Computed values

gaseous Co(NMe2)2 (name: bis(dimethylamido)cobalt) was studied in B2GP-PLYP-D3(BJ)//ωB97X-D3(BJ) (remark: not checked against measurements; spin-contaminated), where its AEA equals 1.00 eV. Within PBE0-D3(BJ)//ωB97X-D3(BJ), gaseous Sn(dmamp)2 (name: bis(1-dimethylamino-2-methyl-2-propoxo)tin) (remark: not checked against measurements; the ion is at best metastable) is found to have an adiabatic electron affinity (rearranged anion) of -0.10 eV and an E(neutral) − E(anion) at the rearranged anion geometry of 1.10 eV. Within r2SCAN-D4//ωB97X-D3(BJ), gaseous InCl3(CO) (name: carbonyltrichloroindium) (remark: not checked against measurements; the ion is at best metastable) is found to have an AEA of 2.31 eV and a VDE (anion) of 3.23 eV. Within B2GP-PLYP-D3(BJ)//ωB97X-D3(BJ), gaseous Hf(NMe2)(OMe) (name: (dimethylamido)(methoxo)hafnium) (remark: not checked against measurements; more diffuse functions might bind the anion more) is found to have an AEA of 0.03 eV and a VDE (anion) of 0.19 eV. gaseous ZnMe(CH2Ph) (name: (benzyl)(methyl)zinc) was studied in PBE0-D3(BJ)//ωB97X-D3(BJ) (remark: not checked against measurements; the ion is at best metastable), where its AEA equals -0.11 eV and its VDE (anion) equals 0.56 eV. gaseous CuCp(C2H4) (name: (cyclopentadienyl)(ethylene)copper) was studied in ωB97M-V//ωB97X-D3(BJ) (remark: not checked against measurements; the ion is at best metastable; a dipole-bound anion wouldn't show in this basis), where its adiabatic electron affinity (rearranged anion) equals -0.20 eV. gaseous NEt2 (name: diethylaminyl radical) was studied in CCSD(T)//ωB97X-D3(BJ), where its AEA equals 0.73 eV. gaseous NiOI (name: iodooxonickel) was studied in CCSD(T)//ωB97X-D3(BJ) (remark: not checked against measurements), where its AEA equals 3.62 eV. Within PBE0-D3(BJ)//ωB97X-D3(BJ), gaseous IrOF3 (name: trifluorooxoiridium) (remark: not checked against measurements; a ground state's spin is unsure) is found to have an AEA of 4.12 eV and a VDE (anion) of 4.50 eV. Within B2GP-PLYP-D3(BJ)//ωB97X-D3(BJ), gaseous CuCp (name: (cyclopentadienyl)copper) (remark: not checked against measurements; a structure keeps a stray imaginary mode) is found to have an AEA of 0.79 eV and a VDE (anion) of 1.14 eV. gaseous AcOnBu (name: butyl acetate) was studied in r2SCAN-D4//ωB97X-D3(BJ) (remark: not checked against measurements; the ion is at best metastable), where its adiabatic EA (anion relaxes to weakly associated fragments) equals -0.01 eV. Within PBE0-D3(BJ)//ωB97X-D3(BJ), gaseous CHCl=CHCl (name: (Z)-1,2-dichloroethylene) (remark: not checked against measurements) is found to have an adiabatic EA with a considerably stretched optimized anion of 0.09 eV and a negative-ion vertical detachment energy (ion considerably stretched) of 2.73 eV. Within r2SCAN-D4//ωB97X-D3(BJ), gaseous ZrF4(PMe3) (name: tetrafluoro(trimethylphosphine)zirconium) (remark: not checked against measurements; the ion is at best metastable; a dipole-bound anion wouldn't show in this basis) is found to have an AEA of 0.04 eV. Within ωB97M-V//ωB97X-D3(BJ), gaseous GaH(NHMe) (name: hydrido(methylamido)gallium) (remark: not checked against measurements) is found to have an AEA of 1.28 eV. gaseous TeO (name: tellurium monoxide) was studied in B2GP-PLYP-D3(BJ)//ωB97X-D3(BJ), where its AEA equals 1.52 eV. gaseous SeHF (name: fluorohydridoselenium) was studied in ωB97M-V//ωB97X-D3(BJ), where its AEA equals 1.11 eV. gaseous TiF3(NH3) (name: amminetrifluorotitanium) was studied in B2GP-PLYP-D3(BJ)//ωB97X-D3(BJ) (remark: not checked against measurements; a ground state's spin is unsure), where its adiabatic EA (anion relaxes to weakly associated fragments) equals 0.04 eV and its vertical photodetachment energy of the anion (loosely associated fragments) equals 1.34 eV. gaseous NSi2H6 (name: disilylaminyl radical) was studied in ωB97M-V//ωB97X-D3(BJ), where its AEA equals 2.97 eV. Within B2GP-PLYP-D3(BJ)//ωB97X-D3(BJ), gaseous Si(tBu)F2 (name: (tert-butyl)difluorosilicon) is found to have an AEA of 1.64 eV. gaseous CF3CF(CF2)CN was studied in ωB97M-V//ωB97X-D3(BJ) (remark: not checked against measurements), where its adiabatic EA with a considerably stretched optimized anion equals 2.80 eV. Within PBE0-D3(BJ)//ωB97X-D3(BJ), gaseous GaMe2(NiPr2) (name: (diisopropylamido)dimethylgallium) (remark: not checked against measurements; the ion is at best metastable) is found to have an AEA of -0.18 eV and a VDE (anion) of 0.61 eV. Within B2GP-PLYP-D3(BJ)//ωB97X-D3(BJ), gaseous Al(NMe2)3 (name: tris(dimethylamido)aluminium) (remark: not checked against measurements; the ion is at best metastable) is found to have an AEA of -0.29 eV and a VDE (anion) of 0.55 eV. gaseous SiCl(OiPr) (name: chloro(isopropoxo)silicon) was studied in ωB97M-V//ωB97X-D3(BJ) (remark: not checked against measurements), where its AEA equals 0.33 eV. gaseous Zr(NMe2)3 (name: tris(dimethylamido)zirconium) was studied in ωB97M-V//ωB97X-D3(BJ) (remark: not checked against measurements; more diffuse functions might bind the anion more), where its AEA equals 0.08 eV and its VDE (anion) equals 0.06 eV. Within PBE0-D3(BJ)//ωB97X-D3(BJ), gaseous Zr(vinyl)(OMe)3 (name: trimethoxo(vinyl)zirconium) (remark: not checked against measurements; the ion is at best metastable) is found to have an AEA of -0.24 eV and a VDE (anion) of 0.74 eV. Within B2GP-PLYP-D3(BJ)//ωB97X-D3(BJ), gaseous Ni(PF3)2 (name: bis(trifluorophosphine)nickel) (remark: not checked against measurements; the double hybrid and the other functionals disagree; spin-contaminated) is found to have an AEA of -0.36 eV and a VDE (anion) of -0.09 eV. gaseous Ni(C2H4) (name: (ethylene)nickel) was studied in B2GP-PLYP-D3(BJ)//ωB97X-D3(BJ) (remark: not checked against measurements; more diffuse functions might bind the anion more), where its AEA equals -0.01 eV and its VDE (anion) equals -0.02 eV. gaseous InMe(NH2) (name: amido(methyl)indium) was studied in PBE0-D3(BJ)//ωB97X-D3(BJ) (remark: not checked against measurements; a structure keeps a stray imaginary mode), where its AEA equals 1.39 eV and its VDE (anion) equals 1.61 eV. Within CCSD(T)//ωB97X-D3(BJ), gaseous Ir(NH2)2 (name: diamidoiridium) (remark: not checked against measurements; spin-contaminated) is found to have an AEA of 1.28 eV and a VDE (anion) of 1.21 eV. gaseous BFCl2 (name: dichlorofluoroborane) was studied in B2GP-PLYP-D3(BJ)//ωB97X-D3(BJ) (remark: not checked against measurements), where its AEA equals 0.14 eV and its VDE (anion) equals 1.71 eV. Within B2GP-PLYP-D3(BJ)//ωB97X-D3(BJ), gaseous SiF3(OH) (name: trifluoro(hydroxy)silane) (remark: not checked against measurements; the ion is at best metastable) is found to have an AEA of -0.71 eV and a VDE (anion) of 2.01 eV. Within ωB97M-V//ωB97X-D3(BJ), gaseous ScI2 (name: scandium diiodide) (remark: not checked against measurements; spin-contaminated) is found to have an AEA of 1.70 eV.